Within DFT (PBE), RuVCN (space group P3m1) (on the lattice of RuMoCN) is found to have a mean density of states in a window of roughly ±0.2 eV centred on E_F of 0.662 states/eV per atom.
Within DFT-LDA, HfTiV2Si4 (hafnium titanium vanadium silicide) (space group Pm) is found to have a mean density of states in a window of roughly ±0.2 eV centred on E_F of 0.671 states/eV per atom.
Within DFT (r2SCAN), TaWMo2 intermetallic (space group Cmm2) is found to have a mean density of states in a window of roughly ±0.2 eV centred on E_F of 0.403 states/eV per atom and an average v_F of 7.340 10⁵ m/s.
Within DFT (r2SCAN), Ta2WMoC4 (tantalum tungsten molybdenum carbide) (space group Amm2) (-1.5% biaxial strain in the (010) plane) is found to have a mean density of states in a window of roughly ±0.2 eV centred on E_F of 0.602 states/eV per atom and an average in-plane stress (tensile positive) of -11.87 GPa.
Within GFN1-xTB (tight binding), NbTiS4 (niobium titanium sulfide) (space group P-6m2) (+1.12% shear strain between [11-20] and [1-100]) is found to have a mean density of states in a window of roughly ±0.2 eV centred on E_F of 1.166 states/eV per atom, a strain energy of 0.212 meV per atom and a shearing stress of 0.418 GPa.
Within DFT-LDA, ZrTiSi4 (zirconium titanium silicide) (space group F222) (+0.8% biaxial strain in the (001) plane) is found to have a mean density of states in a window of roughly ±0.2 eV centred on E_F of 0.352 states/eV per atom and an average in-plane stress (tensile positive) of 2.567 GPa.
Within RPBE, WMoSi4 (tungsten molybdenum silicide) (space group C2/m) (+1% uniaxial strain along [100]) (remark: doubtful: the average over energy may be far from the value at the Fermi level itself, and can even change the other way) is found to have a mean density of states in a window of roughly ±0.2 eV centred on E_F of 0.089 states/eV per atom.
Bi2RuFeO6 (space group R3) was studied in LDA+U, where its mean density of states in a window of roughly ±0.2 eV centred on E_F equals 0.668 states/eV per atom, its electron spin polarization in an energy window around E_F equals -2.94 % and its maximum site-projected spin moment equals 3.985 μ_B.
Al2 Se2 Te1 (space group R3m) (on the lattice of Ga2Se2Te) was studied in PBE+D3(BJ), where its mean density of states in a window of roughly ±0.2 eV centred on E_F equals 0.206 states/eV per atom.
hexagonal vanadium diboride (-3% biaxial strain in the (0001) plane) was studied in DFT (PBEsol), where its mean density of states in a window of roughly ±0.2 eV centred on E_F equals 0.411 states/eV per atom, its average v_F equals 4.995 10⁵ m/s, its strain energy equals 34.84 meV per atom and its average in-plane stress (tensile positive) equals -25.17 GPa.
In experiments on SrCoO3 (cubic perovskite, Pm-3m), the ordered moment is 2.5 μB (single crystal, for Co, high-pressure synthesis). cubic perovskite strontium cobaltate (space group Pm-3m) (-3% biaxial strain in the (001) plane) was studied in rSCAN, where its mean density of states in a window of roughly ±0.2 eV centred on E_F equals 0.550 states/eV per atom, its electron spin polarization in an energy window around E_F equals -69.31 %, its maximum site-projected spin moment equals 2.087 μ_B, its strain energy equals 11.78 meV per atom and its average in-plane stress (tensile positive) equals -6.977 GPa.
RuNiGe2 (ruthenium nickel germanide) (space group P4/mmm) (on the lattice of RuNiSi2) was studied in DFT (PBE), where its mean density of states in a window of roughly ±0.2 eV centred on E_F equals 0.427 states/eV per atom and its average v_F equals 4.691 10⁵ m/s.
Within DFT (PBEsol), Mo2CoNi (space group Pmmm) is found to have a mean density of states in a window of roughly ±0.2 eV centred on E_F of 0.761 states/eV per atom.
Ir2Cu intermetallic (space group Fm-3m) (at 20 GPa) was studied in DFT-LDA, where its mean density of states in a window of roughly ±0.2 eV centred on E_F equals 1.320 states/eV per atom and its average v_F equals 3.839 10⁵ m/s.
Zn2Ag3In3 intermetallic (space group P-6m2) was studied in DFT (PBE), where its mean density of states in a window of roughly ±0.2 eV centred on E_F equals 0.307 states/eV per atom.
Within DFT (PBEsol), Nb1 S1 Se3 Ta1 (space group P3m1) is found to have a mean density of states in a window of roughly ±0.2 eV centred on E_F of 0.846 states/eV per atom.
Bi2TiAlO6 (bismuth titanium aluminum oxide) (space group I4/m) (at 12 GPa) was studied in DFT (PBEsol), where its mean density of states in a window of roughly ±0.2 eV centred on E_F equals 0.320 states/eV per atom.
BiSn intermetallic (space group Fm-3m) was studied in PW91 (remark: doubtful: the k-mesh, or the interpolation on it, may be too coarse), where its mean density of states in a window of roughly ±0.2 eV centred on E_F equals 0.617 states/eV per atom and its average v_F equals 12.61 10⁵ m/s.
Within DFT-LDA, WMoO6 (space group P4/mmm) is found to have a mean density of states in a window of roughly ±0.2 eV centred on E_F of 0.081 states/eV per atom.
Within DFT-LDA, As1 O3 Ru1 (space group R3m) (+1.6% biaxial strain in the (0001) plane) is found to have a mean density of states in a window of roughly ±0.2 eV centred on E_F of 0.600 states/eV per atom, a strain energy of 4.043 meV per atom and an average in-plane stress (tensile positive) of 3.391 GPa.
Within DFT (PBEsol), a sheet of TiVO4 (titanium vanadium oxide) (-1.5% uniaxial strain in its plane, at right angles to a shortest lattice vector) is found to have a mean density of states in a window of roughly ±0.2 eV centred on E_F of 0.609 states/eV per atom, an electron spin polarization in an energy window around E_F of 99.80 %, a maximum site-projected spin moment of 0.919 μ_B, a strain energy of 2.883 meV per atom and a 2D uniaxial stress σ (positive in tension) of -2.199 N/m.
Pt3Al intermetallic (space group Pm-3m) was studied in DFT (PBE), where its mean density of states in a window of roughly ±0.2 eV centred on E_F equals 0.657 states/eV per atom and its average v_F equals 3.851 10⁵ m/s.
Within DFT (r2SCAN), W3Mo2N5 (tungsten molybdenum nitride) (space group Cm) is found to have a mean density of states in a window of roughly ±0.2 eV centred on E_F of 0.498 states/eV per atom.
Ni2RuGe (nickel ruthenium germanide) (space group Fm-3m) was studied in PW91, where its mean density of states in a window of roughly ±0.2 eV centred on E_F equals 1.316 states/eV per atom and its average v_F equals 1.727 10⁵ m/s.
Within DFT-LDA, hcp Cu (space group P63/mmc) (+0.75% biaxial strain in the (10-10) plane) is found to have a mean density of states in a window of roughly ±0.2 eV centred on E_F of 0.305 states/eV per atom, an average v_F of 10.12 10⁵ m/s, a strain energy of 1.286 meV per atom and an average in-plane stress (tensile positive) of 2.166 GPa.
Within WC, TaCrC2 (tantalum chromium carbide) (space group R-3m) is found to have a mean density of states in a window of roughly ±0.2 eV centred on E_F of 0.551 states/eV per atom, an average v_F of 3.525 10⁵ m/s, an electron spin polarization in an energy window around E_F of 31.67 % and a maximum site-projected spin moment of 1.601 μ_B.
PbSb (lead antimonide) (space group P-6m2) was studied in LAK, where its mean density of states in a window of roughly ±0.2 eV centred on E_F equals 0.592 states/eV per atom.
SrRu2As2 (strontium ruthenium arsenide) (space group I4/mmm) (-1% uniaxial strain along [100]) was studied in WC, where its mean density of states in a window of roughly ±0.2 eV centred on E_F equals 0.353 states/eV per atom.
Within DFT (PBE), Mo4N3 (molybdenum nitride) (space group I4/mmm) is found to have a mean density of states in a window of roughly ±0.2 eV centred on E_F of 0.871 states/eV per atom.
C1 N1 Nb1 W1 (space group Pmm2) was studied in DFT-LDA, where its mean density of states in a window of roughly ±0.2 eV centred on E_F equals 0.128 states/eV per atom.
Within PW91, CuFeSe2 (copper iron diselenide) (space group R-3m) (started as C2/m) is found to have a mean density of states in a window of roughly ±0.2 eV centred on E_F of 0.797 states/eV per atom, an average v_F of 3.444 10⁵ m/s, an electron spin polarization in an energy window around E_F of -28.31 % and a maximum site-projected spin moment of 2.446 μ_B.
FeMnPdNi intermetallic (space group Pmmm) was studied in DFT (PBE), where its mean density of states in a window of roughly ±0.2 eV centred on E_F equals 1.010 states/eV per atom, its average v_F equals 3.190 10⁵ m/s, its electron spin polarization in an energy window around E_F equals -58.02 % and its maximum site-projected spin moment equals 3.492 μ_B.